monoclinic YHTeSe [Pm] was studied in rVV10, where its mean electron effective mass equals 0.69 electron masses.

Within EV93, Cs2PbSe2O8 [R-3m] (remark: doubtful) is found to have a mean electron effective mass of 0.68 electron masses.

trigonal Zn₃Hg₂MgS₆ [P3m1] was studied in DFT-PBEsol, where its mean electron effective mass equals 0.12 electron masses.

tetragonal Cd₄S₂SeTe [P-4m2] was studied in DFT-r2SCAN, where its mean electron effective mass equals 0.11 electron masses.

CsScS2 [P-3m1] was studied in DFT-PBEsol, where its mean electron effective mass equals 0.52 electron masses.

trigonal Ga₆Se₅S [P3m1] was studied in r²SCAN+D3(BJ), where its mean electron effective mass equals 0.18 electron masses.

Within DFT-r2SCAN, GaNbO4 [Pnc2] (remark: doubtful) is found to have a mean electron effective mass of 2.85 electron masses.

Within r²SCAN+D4, CdMg2S2Se [Imm2] is found to have a mean electron effective mass of 0.23 electron masses.

Within DFT-r2SCAN, triclinic Pb₃Sr₂BaSe₅S [P1] is found to have a mean electron effective mass of 0.26 electron masses.

orthorhombic ordered Mg₀.₂₅Hg₀.₇₅O [Cmcm] was studied in rev-vdW-DF2, where its mean electron effective mass equals 0.31 electron masses.

Within mTASK, hexagonal BeNaSb [P-6m2] is found to have a mean electron effective mass of 0.57 electron masses.

Within DFT-PBEsol, monoclinic CdAg₂GeSeS₃ [Cm] (remark: doubtful: the gap is so narrow that the bands may be inverted) is found to have a mean electron effective mass of 0.07 electron masses.

KNa2H3 [Immm] was studied in DFT (LDA) (remark: doubtful), where its mean electron effective mass equals 0.49 electron masses.

Within DFT-r2SCAN, triclinic Sn₂LiNa₃O₆ [P1] is found to have a mean electron effective mass of 0.41 electron masses.

Within DFT (LDA), orthorhombic YTeBr [Pmmn] is found to have a mean electron effective mass of 0.79 electron masses.

Within v2-sregTM, monoclinic Au₂B₂STe₂Se [C2] is found to have a mean electron effective mass of 0.25 electron masses.